Calculated properties

Al₆P₃AsSb₂ [#156], under uniaxial strain of +1% in the [0001] direction, other dimensions fixed / DFT (PBEsol) / strain energy Es 1.005 meV atom⁻¹ / σ (uniaxial, tension positive) 1.424 GPa